{"compound": "β-Ga₂O₃(010) slab in vacuum (7 cation layers, bulk space group C2/m)", "system": "indexed with a = 12.2 Å, b = 3.0 Å, c = 5.8 Å, no adsorbates", "method": "r2SCAN+rVV10", "remark": "not checked against measurements", "average nearest-neighbour bond length in cation plane 1 counted inwards from the surface (mean of upper and lower faces) [Å]": 1.921, "average nearest-neighbour bond length in cation plane 2 counted inwards from the surface (mean of upper and lower faces) [Å]": 1.897, "average nearest-neighbour bond length in cation plane 3 counted inwards from the surface (mean of upper and lower faces) [Å]": 1.929, "average nearest-neighbour bond length in cation plane 4 counted inwards from the surface (mean of upper and lower faces) [Å]": 1.930}